Simulation summary

* anatase TiO2 in I41/amd, Zn on Ti's site, charge -2, atom: O with 2 Ti at 1.86 Å and 1 Zn at 2.17 Å, 2.2 Å from the defect: r2SCAN ΔSCF (remark: such values missed their lab check) core-level O 1s binding-energy shift (relative to the perfect crystal) -0.51 eV, initial-state part of the O 1s shift (relative to the perfect crystal) -0.48 eV, final-state (screening) part of the O 1s shift (relative to the perfect crystal) -0.03 eV
* In-Zn-O in the amorphous phase (In:Zn at. ratio 1:3), O atom (neighbours Zn at 1.87 Å (which has 3 O), Zn at 2.06 Å (5 O), In at 2.09 Å (5 O), Zn at 2.13 Å (5 O); 2.45 Å from the defect) at an O vacancy (charge +2; the missing O was bonded to 1 In and 3 Zn; nearest metals Zn at 2.0 Å, Zn at 2.3 Å, In at 2.6 Å, Zn at 2.7 Å and Zn at 3.3 Å): HSE06 ΔSCF on r2SCAN geometries (remark: not checked against measurements; a learned potential made the glass; without the cell's charged background, about 0.2 eV higher per unit of positive charge) core-level O 1s binding-energy shift (relative to its element's mean in the defect-free film) 0.17 eV